Computed values

| compound | space group | case | functional | remark | result |
|---|---|---|---|---|---|
| Ge | Fd-3m | Fe on Ge's site at the Lomer edge dislocation, Burgers vector 1/2⟨110⟩, line along ⟨110⟩, glide plane (001), core structure: 5/7 ring, one defect per 16.1 Å of line | HSE06 on r²SCAN geometries | the same calculation in r2SCAN missed its lab check in Si; may be much too strong, as the cell's other dislocations add to the shear; an electronic state is unsure; the crystal between the cell's cores is strongly sheared | binding energy to the dislocation in charge state 0 (positive = attractive) 0.79 eV |
| InP | F-43m | Ni on In's site at the In core of the Lomer edge dislocation, Burgers vector 1/2⟨110⟩, line along ⟨110⟩, glide plane (001), core structure: 5/7 ring, one defect per 16.7 Å of line | r2SCAN meta-GGA | this method missed its lab check in Si; may be much too strong, as the cell's other dislocations add to the shear; includes the potential of a charged line, which depends on the cell; the crystal between the cell's cores is strongly sheared | defect–dislocation binding energy at midgap EF, q = +1 at the core and q = -1 in the bulk, positive for attraction 0.62 eV; binding energy to the dislocation in charge state -1 (positive = attractive) 0.24 eV |
| gallium arsenide (GaAs) | F-43m | V_Ga at the As core of the vacancy-type Frank partial, partial with b = 1/3⟨111⟩ bounding a (111) stacking fault, ξ ∥ ⟨110⟩, lowest-energy core of those found, 1 defect per 16.0 Å of line length | r2SCAN meta-GGA | this method missed its lab check in Si; may include the metastable core's own relaxation | binding energy to the dislocation in charge state 0 (positive = attractive) 2.93 eV |
| silicon (Si) | Fd-3m | sulfur on the silicon site at the undissociated 60° dislocation, Burgers vector 1/2⟨110⟩, line along ⟨110⟩, glide plane (111), core structure: glide set, with a 5/7 ring and its core atoms paired along the line, one defect per 15.4 Å of line | dielectric-dependent r²SCAN hybrid on r²SCAN geometries | the same calculation in r2SCAN missed its lab check | defect–dislocation binding energy at midgap EF, q = 0 at the core and q = +1 in the bulk, positive for attraction 1.81 eV |
| silicon carbide (SiC) | F-43m | Nb substituting for Si at the Si core of a 30° Shockley partial, Burgers vector 1/6⟨112⟩, line along ⟨110⟩, glide plane (111), core structure: glide set, with its core atoms paired along the line, one defect per 12.3 Å of line | HSE06 on r²SCAN geometries | the same calculation in r2SCAN missed its lab check in Si | Eb to the dislocation (Eb > 0 attractive), EF − E_VBM = 0.77 eV 0.71 eV; Eb to the dislocation (Eb > 0 attractive), EF − E_VBM = 2.23 eV 1.16 eV |
| aluminum nitride (AlN) | P6_3mc | Ti substituting for Al at a c-type threading screw dislocation (TSD), b = [0001], line direction [0001], lowest-energy core found, one defect every 10.0 Å along the line | HSE06 on r²SCAN geometries | the same calculation in r2SCAN missed its lab check in Si | Eb to the dislocation (Eb > 0 attractive), EF − E_VBM = 1.8 eV 1.19 eV; Eb to the dislocation (Eb > 0 attractive), EF − E_VBM = 3.94 eV 2.63 eV |
| zinc selenide (ZnSe) | F-43m | N substituting for Se at the Se core of a 30° Shockley partial, Burgers vector 1/6⟨112⟩, line direction ⟨110⟩, glide plane (111), lowest-energy core found, one defect per 16.0 Å of line | r2SCAN meta-GGA | this method missed its lab check in Si; includes the potential of a charged line, which depends on the cell | Eb to the dislocation (Eb > 0 attractive), EF − E_VBM = 0.59 eV 0.58 eV; Eb to the dislocation (Eb > 0 attractive), EF − E_VBM = 1.77 eV -0.19 eV |
| BAs | F-43m | N on As's site at the B core of the 30° Shockley partial, Burgers vector 1/6⟨112⟩, line along ⟨110⟩, glide plane (111), core structure: glide set, with its core atoms paired along the line, one defect per 13.5 Å of line | HSE06 on r²SCAN geometries | the same calculation in r2SCAN missed its lab check in Si | Eb to the dislocation (Eb > 0 attractive), EF − E_VBM = 0.12 eV 0.76 eV; Eb to the dislocation (Eb > 0 attractive), EF − E_VBM = 1.16 eV 0.76 eV |
| GaN | P63mc | Na on Ga's site at the perfect basal screw dislocation, Burgers vector 1/3⟨11-20⟩, line along ⟨11-20⟩, core structure: shuffle set, in the middle of a six-membered ring, one defect per 12.7 Å of line | r2SCAN meta-GGA | this method missed its lab check in Si | binding energy to the dislocation in charge state -2 (positive = attractive) 1.57 eV; binding energy to the dislocation in charge state 0 (positive = attractive) 2.03 eV; binding energy to the dislocation in charge state -1 (positive = attractive) 1.81 eV |
| gallium phosphide (GaP) | F-43m | Si substituting for Ga at the Ga-core Lomer edge dislocation, Burgers vector 1/2⟨110⟩, line along ⟨110⟩, glide plane (001), core structure: 5/7 ring, one defect per 15.4 Å of line | r2SCAN meta-GGA | this method missed its lab check in Si; includes the potential of a charged line, which depends on the cell; the crystal between the cell's cores is strongly sheared | binding energy to the dislocation in charge state +1 (positive = attractive) 1.13 eV |
| aluminum arsenide (AlAs) | F-43m | Cu interstitial at the As-core 30° Shockley partial dislocation, Burgers vector 1/6⟨112⟩, line along ⟨110⟩, glide plane (111), core structure: glide set, with its core atoms paired along the line, one defect per 16.1 Å of line | r2SCAN meta-GGA | this method missed its lab check in Si; includes the potential of a charged line, which depends on the cell | Eb to the dislocation (Eb > 0 attractive), EF − E_VBM = 0.69 eV 0.91 eV; Eb to the dislocation (Eb > 0 attractive), EF − E_VBM = 1.05 eV 1.63 eV |
| zinc sulfide (ZnS) | F-43m | substitutional Li on the Zn site at a perfect screw dislocation, Burgers vector 1/2⟨110⟩, line along ⟨110⟩, core structure: shuffle set, in the middle of a six-membered ring, one defect per 15.2 Å of line | r2SCAN meta-GGA | this method missed its lab check in Si | Eb to the dislocation (Eb > 0 attractive), EF − E_VBM = 0.12 eV 0.50 eV; Eb to the dislocation (Eb > 0 attractive), EF − E_VBM = 2.52 eV 0.47 eV |
| BP | F-43m | P on B's site at the B core of the 30° Shockley partial, Burgers vector 1/6⟨112⟩, line along ⟨110⟩, glide plane (111), core structure: glide set, with its core atoms paired along the line, one defect per 12.8 Å of line | r2SCAN meta-GGA | this method missed its lab check in Si; includes the potential of a charged line, which depends on the cell | Eb to the dislocation (Eb > 0 attractive), EF − E_VBM = 0.15 eV 1.80 eV; Eb to the dislocation (Eb > 0 attractive), EF − E_VBM = 1.15 eV 1.74 eV |
| iron (Fe) | Im-3m | Ni_Fe at the 1/2⟨111⟩ screw dislocation, b = 1/2⟨111⟩, line direction ⟨111⟩, defect spacing of 7.4 Å along the line | r²SCAN on RPBE geometries | this method missed its lab check; relaxed with another moment than this method's; functionals differ widely in iron | segregation energy to the dislocation, sign chosen so that positive means attraction -0.16 eV |
| Ag | Fm-3m | In on Ag's site at the 1/2⟨110⟩ edge dislocation, Burgers vector 1/2⟨110⟩, line along ⟨112⟩, glide plane (111), one defect per 9.9 Å of line | r²SCAN on PBEsol geometries | this method missed its lab check | segregation energy to the dislocation, sign chosen so that positive means attraction 0.12 eV |
| gold (Au) | Fm-3m | substitutional Hf on the Au site at the 1/2⟨110⟩ edge dislocation, Burgers vector b = 1/2⟨110⟩, ξ = ⟨112⟩, glide on (111), linear defect density of 1 per 10.0 Å | r²SCAN on PBEsol geometries | this method missed its lab check in other metals | segregation energy to the dislocation, sign chosen so that positive means attraction 0.06 eV |